Simulation summary

According to PET-OMAD-S (machine-learned potential), a (112̄0)-oriented surface of Cd₂SeTe (P3m1) (t_film = 8.9 Å) has a γ_surf of 0.2 J/m^2.
According to PET-OMat-S (machine-learned potential), a (100)-oriented surface of FeLiP (P4/nmm) (t_film = 3.7 Å) has a γ_surf of 1.4 J/m^2.
At the GGA-PBEsol level, a (110)-oriented surface of CoFe (Pm3̄m) (t_film = 7.9 Å) shows a γ_surf of 2.6 J/m^2.
According to GGA-PBE, a (110)-oriented surface of sodium monosulfide (Fm3̄m) (t_film = 20.3 Å) (remark: doubtful: it includes the strain energy of another functional's geometry) has a γ_surf of 0.4 J/m^2.
According to Tersoff (force field), a (101̄0)-oriented surface of zinc monoxide (t_film = 11.4 Å) has a γ_surf of 0.6 J/m^2.
At the GGA-PBEsol level, the (001) surface of NbAl12 (Im-3) (7.6 Å film) shows a γ_surf of 1.2 J/m^2.
According to GGA-PBE, the (100) surface of HgGeSe2 (Pmn21) (7.8 Å film) (remark: doubtful: it includes the strain energy of another functional's geometry) has a γ_surf of 0.2 J/m^2.
At the rVV10 level, a (110)-oriented surface of stannic sulfide (I4̄2d) (t_film = 10.9 Å) (remark: doubtful: it includes the strain energy of another functional's geometry) shows a γ_surf of 0.6 J/m^2.
At the GGA-PBEsol level, a (100)-oriented surface of Pt₂GeSi (Pmn2₁) (t_film = 3.6 Å) shows a γ_surf of 1.1 J/m^2.
At the PET-OMAD-S (machine-learned potential) level, a (112̄0)-oriented surface of VHfN₂ (P6̄m2) (t_film = 4.5 Å) shows a γ_surf of 2.3 J/m^2.
At the GGA-PBE level, a (111)-oriented surface of Ti₂Ni (Fm3̄m) (t_film = 13.5 Å) shows a γ_surf of 1.4 J/m^2.
At the PET-OMat-S (machine-learned potential) level, a (100)-oriented surface of hafnium titanate (P2₁) (t_film = 4.9 Å) shows a γ_surf of 1.1 J/m^2.
At the PBE+D3 level, a (110)-oriented surface of Zn₂CuAg (P4/mmm) (t_film = 8.5 Å) (remark: doubtful: it includes the strain energy of another functional's geometry) shows a γ_surf of 1.6 J/m^2.
According to revPBE, a (001)-oriented surface of TiGeSi (C2/c) (t_film = 4.3 Å) (remark: doubtful: it includes the strain energy of another functional's geometry) has a γ_surf of 1.4 J/m^2.
At the GGA-PBE level, a (112̄0)-oriented surface of NbBiLi₂O₆ (R3̄) (t_film = 10.5 Å) shows a γ_surf of 0.8 J/m^2.
At the MACE-MPA-0 (machine-learned potential) level, a (010)-oriented surface of AlIn₂Cu₃O₆ (C2/m) (t_film = 9.6 Å) shows a γ_surf of 1.0 J/m^2.
According to WC, the (100) surface of TiNiSi2 (Pmn21) (9.5 Å film) (remark: doubtful: it includes the strain energy of another functional's geometry) has a γ_surf of 1.6 J/m^2.
At the SevenNet-0 (machine-learned potential) level, the (110) surface of Pt3NiS4 (Pmmm) (14.9 Å film) shows a γ_surf of 0.4 J/m^2.
According to r²SCAN, a (112̄0)-oriented surface of GeSi₃C₃Sn (R3m) (t_film = 5.0 Å) (remark: doubtful: it includes the strain energy of another functional's geometry) has a γ_surf of 1.3 J/m^2.
According to MACE-MPA-0 (machine-learned potential), a (0001)-oriented surface of Cu₃InO₂ (R3̄m) (t_film = 9.8 Å) has a γ_surf of 0.1 J/m^2.
As measured, MgO (Fm-3m) has a mean surface energy of 1 J/m² (298 K, in vacuum). According to r²SCAN, the (0001) surface of h-MgO (P63/mmc) (12.7 Å film) (remark: doubtful: it includes the strain energy of another functional's geometry) has a γ_surf of 1.0 J/m^2.
According to PET-MAD-S 1.6 (machine-learned potential), a (101̄0)-oriented surface of Nb₂TaN₃ (R32) (t_film = 5.9 Å) has a γ_surf of 3.3 J/m^2.
According to GGA-PBEsol, the (10-10) surface of ZrSiC2 (P63mc) (5.7 Å film) has a γ_surf of 1.4 J/m^2.
Measurements on SiO2 (amorphous, fused silica) find a mean surface energy of 0.3 J/m² (approximate, solid-vapour). According to r²SCAN, a (001)-oriented surface of stishovite (silicon(IV) oxide) (P4₂/mnm) (t_film = 6.7 Å) (remark: doubtful: it includes the strain energy of another functional's geometry) has a γ_surf of 3.1 J/m^2.